First-principles data

With DFT (PBEsol), we obtain for VCo3Al2 (space group #123) (under uniaxial strain of +2.4% in the [001] direction) a density of states within about 0.2 eV of the Fermi energy of 0.831 states/eV per atom, a spin polarization around the Fermi energy of 30.90 %, a largest local magnetic moment (spin contribution) of 0.646 Bohr magnetons, an E_strained − E_unstrained of 3.534 meV/atom and a uniaxial tensile stress (negative in compression) of 2.935 GPa.
Calculations on Ti4CdC2P (space group #187) (at the lattice parameters of Ti4InC2P) with DFT (PBEsol) yield a density of states within about 0.2 eV of the Fermi energy of 0.631 states/eV per atom.
Calculations on WVC2 (space group R-3m) (on the lattice of WTiC2) with rev-vdW-DF2 yield a density of states within about 0.2 eV of the Fermi energy of 0.580 states/eV per atom and a mean Fermi velocity ⟨v_F⟩ of 5.241 10⁵ m/s.
With HSE06 hybrid DFT, we obtain for rock-salt TiN (space group Fm-3m) a density of states within about 0.2 eV of the Fermi energy of 0.323 states/eV per atom and a mean Fermi velocity ⟨v_F⟩ of 9.384 10⁵ m/s.
Calculations on CSi3 (space group Pmmn) with SCAN yield a density of states within about 0.2 eV of the Fermi energy of 0.049 states/eV per atom.
With HSE06 hybrid DFT, we obtain for CoNiO3 (space group #148) a density of states within about 0.2 eV of the Fermi energy of 0.191 states/eV per atom, a spin polarization around the Fermi energy of 100 % and a largest local magnetic moment (spin contribution) of 1.322 Bohr magnetons.
With HSE06 hybrid DFT, we obtain for NbTi4Mo (space group P3m1) a density of states within about 0.2 eV of the Fermi energy of 0.933 states/eV per atom.
With r2SCAN+rVV10, we obtain for Mo2CuRh (space group #139) (at the lattice parameters of Mo2IrRh) a density of states within about 0.2 eV of the Fermi energy of 1.210 states/eV per atom and a mean Fermi velocity ⟨v_F⟩ of 2.998 10⁵ m/s.
Calculations on PdAuNiSn2 (space group #156) with MS1 yield a density of states within about 0.2 eV of the Fermi energy of 0.391 states/eV per atom.
With DFT-LDA, we obtain for ScTi3N4 (space group #65) a density of states within about 0.2 eV of the Fermi energy of 0.375 states/eV per atom.
With HISS, we obtain for RuPdSi2 (space group #225) (at the lattice parameters of RuPdGa2) a density of states within about 0.2 eV of the Fermi energy of 0.667 states/eV per atom and a mean Fermi velocity ⟨v_F⟩ of 5.052 10⁵ m/s.
Calculations on LaRhAs (space group I41md) (-1.5% biaxial strain in the (001) plane) with DFT (PBEsol) yield a density of states within about 0.2 eV of the Fermi energy of 0.536 states/eV per atom, an E_strained − E_unstrained of 3.165 meV/atom and a half-trace of the in-plane stress tensor (compression negative) of -1.606 GPa.
Calculations on In2Al2N3As (space group #25) with AM05 yield a density of states within about 0.2 eV of the Fermi energy of 0.116 states/eV per atom.
With HSE06 hybrid DFT, we obtain for Zr2PdIrCu2In2 (space group #115) a density of states within about 0.2 eV of the Fermi energy of 0.406 states/eV per atom.
Calculations on Cu2CdSnSeSTe2 (space group #8) with AM05 yield a density of states within about 0.2 eV of the Fermi energy of 0.073 states/eV per atom.
Calculations on SrSc2In3 (space group #123) with r2SCAN+SOC yield a density of states within about 0.2 eV of the Fermi energy of 0.669 states/eV per atom.
With DFT (PBEsol), we obtain for HfNbSi2C4 (space group #156) a density of states within about 0.2 eV of the Fermi energy of 0.380 states/eV per atom.
Calculations on scandium digermanide (space group #63) with SCAN+rVV10 yield a density of states within about 0.2 eV of the Fermi energy of 0.386 states/eV per atom.
With DFT (PBEsol), we obtain for Mg2Sn (space group P63/mmc) (on the lattice of Mg2Ga) (remark: doubtful) a density of states within about 0.2 eV of the Fermi energy of 0.369 states/eV per atom.
Calculations on Y3ScC2S2 (space group P3m1) with DFT (PBEsol) yield a density of states within about 0.2 eV of the Fermi energy of 0.064 states/eV per atom, an isotropic shear modulus μ (Hill approximation) of 79.15 GPa, a Young's modulus (Voigt–Reuss–Hill average) of 193.7 GPa, an elastic modulus C11 of 216.2 GPa, an elastic modulus C12 of 68.56 GPa and an elastic modulus C13 of 59.11 GPa.
Calculations on TiAuB (space group #164) with DFT-LDA yield a density of states within about 0.2 eV of the Fermi energy of 0.437 states/eV per atom.
With DFT-LDA, we obtain for SbB4P3As2 (space group #160) (at 6 GPa) a density of states within about 0.2 eV of the Fermi energy of 0.105 states/eV per atom.
Calculations on AgCu2I4 (space group I-4) with DFT (PBEsol) yield a density of states within about 0.2 eV of the Fermi energy of 0.710 states/eV per atom, an isotropic shear modulus μ (Hill approximation) of 8.93 GPa, a Young's modulus (Voigt–Reuss–Hill average) of 23.51 GPa, an elastic modulus C11 of 27.36 GPa, an elastic modulus C12 of 16.60 GPa and an elastic modulus C13 of 18.47 GPa.
With DFT (PBEsol), we obtain for Nb2AuC (space group #194) a density of states within about 0.2 eV of the Fermi energy of 0.509 states/eV per atom, an isotropic shear modulus μ (Hill approximation) of 86.48 GPa, a Young's modulus (Voigt–Reuss–Hill average) of 228.6 GPa, an elastic modulus C11 of 336.7 GPa, an elastic modulus C12 of 131.7 GPa and an elastic modulus C13 of 161.6 GPa.